Calculations on zinc blende ZnS ((001) plane strained biaxially by +2%, remaining dimensions unchanged) with PBEsol+D3 yield a strain energy of 8.538 meV per atom and an average of the two in-plane principal stresses (tension taken as positive) of 3.349 GPa. Calculations on layered LiCoO₂ (No. 166) ((101̄0) in-plane biaxial strain of -1%) with GGA-PBEsol yield a strain energy of 1.723 meV per atom.